Crystal & Space group & Functional & Remark & Heat of formation [eV atom⁻¹] \\
\hline
tetragonal Lu$_{2}$VPO$_{8}$ & I$\bar{4}$m2, #119 & WC & doubtful: it includes the strain energy of another functional's geometry & -3.07 \\